{"compound": "barium fluoride (BaF2)", "space_group": "#225", "system": "CaF2-type, under uniaxial tensile stress along [100]", "method": "r2SCAN", "initial modulus of elasticity [GPa]": 65}
{"compound": "boron phosphide (BP)", "space_group": "#216", "system": "[100] tensile deformation with full transverse and shear relaxation", "method": "r2SCAN", "initial modulus of elasticity [GPa]": 338}